DFT results

amorphous InGaZnO4 with a low mass density of 4.75 g cm⁻³, In atom (bonded to 5 O; 3.59 Å from the defect) at an O vacancy holding one H (charge +1; as H on metal; the missing O was bonded to 2 In and 1 Zn; nearest metals In at 1.7 Å, In at 2.4 Å, Ga at 3.1 Å, Zn at 3.3 Å and In at 3.6 Å); HSE06 on r2SCAN geometries (remark: such values missed their lab check, which had only other elements; a learned potential made the glass); C_Q (e²qQ/h) of ¹¹⁵In 372 MHz